DFT results

With DFT (r2SCAN), we obtain for NdOF (Pnma, No. 62) an electron occupation of the 5d subshell per neodymium atom of 1.2, a Nd 5d-band center vs. VBM (occupied states) of -2.28 eV, an electron occupation of the 2p subshell per oxygen atom of 4.8, an O 2p-band center vs. VBM (occupied states) of -1.07 eV, an electron occupation of the 2p subshell per fluorine atom of 5.6 and a F 2p-band center vs. VBM (occupied states) of -3.76 eV.